Computed values

| compound | space group | system | method | remark | result |
|---|---|---|---|---|---|
| Co3Fe4Mn | Pm, #6 | uniaxial [001] strain of -1.5% | LDA | - | density of electronic states g(E) within roughly 0.2 eV on either side of the Fermi level 1.272 states/eV per atom; spin polarization P close to the Fermi level -3.63 %; highest spin moment of any atom 2.389 Bohr magnetons |
| VTaPdS6 | - | 2D form | LDA | - | density of electronic states g(E) within roughly 0.2 eV on either side of the Fermi level 0.677 states/eV per atom; spin polarization P close to the Fermi level 39.87 %; highest spin moment of any atom 1.047 Bohr magnetons |
| Pt2Rh | P-3m1, #164 | - | LDA | - | density of electronic states g(E) within roughly 0.2 eV on either side of the Fermi level 1.798 states/eV per atom; Fermi-surface average of vF 3.747 10⁵ m/s |
| Zr5C2N3 | R-3m, #166 | ε_biax = -2.25% in the (0001) plane, all other strains zero | PBEsol | - | density of electronic states g(E) within roughly 0.2 eV on either side of the Fermi level 0.249 states/eV per atom |
| Rh2YGe2 | I4/mmm, #139 | - | LDA | - | density of electronic states g(E) within roughly 0.2 eV on either side of the Fermi level 0.468 states/eV per atom |
| TiSi2C3 | P3m1, #156 | at 20 gigapascals | LDA | - | density of electronic states g(E) within roughly 0.2 eV on either side of the Fermi level 0.306 states/eV per atom |
| AgNi2Co3 | P-3m1, #164 | - | PBE | - | density of electronic states g(E) within roughly 0.2 eV on either side of the Fermi level 1.163 states/eV per atom; spin polarization P close to the Fermi level -71.86 %; highest spin moment of any atom 1.835 Bohr magnetons |
| Mo7Ta | C2/m, #12 | at 16 gigapascals | LDA | - | density of electronic states g(E) within roughly 0.2 eV on either side of the Fermi level 0.544 states/eV per atom |
| SnPt2Se6 | P-3m1 | -2.4% uniaxial strain along [1-100], other dimensions held | PBE+D3(BJ) | - | density of electronic states g(E) within roughly 0.2 eV on either side of the Fermi level 0.168 states/eV per atom; energy relative to the unstrained structure 5.893 meV atom⁻¹; uniaxial tensile stress (negative in compression) -3.719 GPa |
| Ge2SbGaTe5 | P3m1, #156 | (0001) biaxial strain, ε = +1.5% | rSCAN | doubtful | density of electronic states g(E) within roughly 0.2 eV on either side of the Fermi level 0.193 states/eV per atom |
| BiPbCu2Ca4 | R-3m, #166 | - | PBE | doubtful | density of electronic states g(E) within roughly 0.2 eV on either side of the Fermi level 0.284 states/eV per atom |
| ZrSSe | P-6m2, #187 | - | GFN1-xTB (tight binding) | doubtful: it relaxed to a cell whose proportions differ from the given one's by over 8% | density of electronic states g(E) within roughly 0.2 eV on either side of the Fermi level 0.273 states/eV per atom |
| AlNiLa | P-62m, #189 | - | LDA | - | density of electronic states g(E) within roughly 0.2 eV on either side of the Fermi level 0.764 states/eV per atom |
| MnKSe2 | R3m, #160 | - | LDA | not the ground state | density of electronic states g(E) within roughly 0.2 eV on either side of the Fermi level 0.667 states/eV per atom; Fermi-surface average of vF 1.987 10⁵ m/s; spin polarization P close to the Fermi level 51.70 %; highest spin moment of any atom 3.509 Bohr magnetons |
| ReSeTe | - | sheet | PBEsol | doubtful: the cell's symmetry or starting geometry may have kept it from a lower structure | density of electronic states g(E) within roughly 0.2 eV on either side of the Fermi level 0.890 states/eV per atom |
| Si2CGe | Pm, #6 | at 1.5 gigapascals | SCAN | - | density of electronic states g(E) within roughly 0.2 eV on either side of the Fermi level 0.055 states/eV per atom |
| ordered PbGe0.5Si2.5 | Cm, #8 | -3% axial strain along [010] at fixed cross-section | r²SCAN | - | density of electronic states g(E) within roughly 0.2 eV on either side of the Fermi level 0.069 states/eV per atom; energy relative to the unstrained structure 9.717 meV atom⁻¹; uniaxial tensile stress (negative in compression) -4.186 GPa |
| VZr3N4 | Cmmm | - | r²SCAN | - | density of electronic states g(E) within roughly 0.2 eV on either side of the Fermi level 0.474 states/eV per atom; spin polarization P close to the Fermi level 16.85 %; highest spin moment of any atom 0.122 Bohr magnetons |
| Bi3GaSc2 | P-6m2, #187 | (11-20) biaxial strain, ε = -1.5% | PBE | - | density of electronic states g(E) within roughly 0.2 eV on either side of the Fermi level 0.611 states/eV per atom; energy relative to the unstrained structure 1.292 meV atom⁻¹; half-trace of the in-plane stress tensor (compression negative) -0.530 GPa |
| ordered NiGe0.5Si0.5 | Pmc21, #26 | uniaxial [100] strain of -3% | PBEsol | - | density of electronic states g(E) within roughly 0.2 eV on either side of the Fermi level 0.303 states/eV per atom; energy relative to the unstrained structure 3.652 meV atom⁻¹; uniaxial tensile stress (negative in compression) -2.807 GPa |
| ZrSn2 | Fddd | - | rSCAN | - | density of electronic states g(E) within roughly 0.2 eV on either side of the Fermi level 0.345 states/eV per atom |
| TaNb2TiC4 | P2/m, #10 | +3.6% axial strain along [010] at fixed cross-section | r²SCAN | - | density of electronic states g(E) within roughly 0.2 eV on either side of the Fermi level 0.347 states/eV per atom; energy relative to the unstrained structure 24.19 meV atom⁻¹; uniaxial tensile stress (negative in compression) 18.61 GPa |
| Ga3NPAs | P3m1, #156 | - | PBE | - | density of electronic states g(E) within roughly 0.2 eV on either side of the Fermi level 0.097 states/eV per atom |
| Cu5Ir | R-3m, #166 | - | rev-vdW-DF2 | - | density of electronic states g(E) within roughly 0.2 eV on either side of the Fermi level 0.611 states/eV per atom |